When an O atom (bonded to 3 In; to 4 In without the defect; 2.37 Å from the defect) at an O vacancy holding two H (charge +2; as one H on metal and a hydroxyl; the missing O was bonded to 3 In and 1 Ga; nearest metals Ga at 1.9 Å, In at 2.3 Å, In at 2.4 Å, In at 2.6 Å and In at 3.5 Å) in low-density amorphous structure of InGaZnO4 at 5.53 grams per cubic centimetre is calculated with LAK on r2SCAN geometries (remark: such values missed their lab check; a learned potential made the glass; includes a lasting rearrangement of the glass; the sign means little, as η is near 1), the ¹⁷O quadrupole coupling constant (C_Q) is 4.49 MHz.